According to r2SCAN ΔSCF on r2SCAN+rVV10 geometries, a C atom (in C3H9O4Si; bonded to 3 H and Si) of the adsorbed product of the step O-SiHMe(OEt)* + O3 → O-SiMe(OEt)(OOOH)* (earlier: SiHMe(OEt)2 binds at O-H and loses OEt as EtOH) on α-cristobalite SiO2(101) with 4.9 Q³ silanols/nm² (adsorbed at an areal density of 0.61/nm²) (remark: its lab check passed, but had no case like this; the product may have lower forms) has a binding energy Eb of the carbon 1s level with respect to the vacuum level of the surface without adsorbates (calibrated to one measured line) of 290.41 eV.